Computed values

r²SCAN run on tetragonal Y2Ni3ZnSn4 (P-4m2, no. 115) finished: number of electrons in occupied 4d states per Y atom = 2.2, Y 4d-band center vs. EF (occupied states) = -2.41 eV, number of electrons in occupied 3d states per Ni atom = 9.0, Ni 3d-band center vs. EF (occupied states) = -1.88 eV, number of electrons in occupied 3d states per Zn atom = 9.9, Zn 3d-band center vs. EF (occupied states) = -7.85 eV
r2SCAN shifted to the HSE06 gap run on monoclinic Fr5OsO6 (C2/m, no. 12) finished: calculated onset–gap separation (E_onset − E_gap) = 0.09 eV, direct optical absorption onset E_onset at 10 μm⁻¹ = 1.35 eV, absorption coefficient at 589 nm from direct transitions = 0.00 per μm, ideal solar cell efficiency for a 0.5 μm thick absorber with direct absorption only = 17.7 %
r²SCAN run on monoclinic La2MgSnO6 (P21/c, no. 14) finished: number of electrons in occupied 5p states per Sn atom = 0.8, VBM-referenced center of mass of the occupied Sn 5p partial DOS = -3.38 eV, number of electrons in occupied 2p states per O atom = 5.0, VBM-referenced center of mass of the occupied O 2p partial DOS = -1.60 eV
r²SCAN run on monoclinic Sr2Cu2S3 (C2/m, no. 12) finished: formation energy per atom = -1.40 eV atom⁻¹
r²SCAN run on RbCuC2 (P42/mmc) finished: energy separation ΔE to the next valence band = 0.00 eV
r²SCAN run on monoclinic Ti2CoIrAs2 (Pm, no. 6), 193Ir Mössbauer spectrum finished: site-averaged isomer shift δIS (rel. to Ir metal) = 0.65 mm/s
r²SCAN run on hexagonal Th6TcPb2 (P-62m, no. 189) finished: lightness (L*) = 83, a* (CIELAB colour) = 1, yellowness (b*) = 3, colour coordinate C* (CIELAB) = 3
r²SCAN run on trigonal Ba3AgRu2O9 (P-3m1, no. 164) (remark: elastically unstable) finished: volumetric mass density = 6.84 g/cm³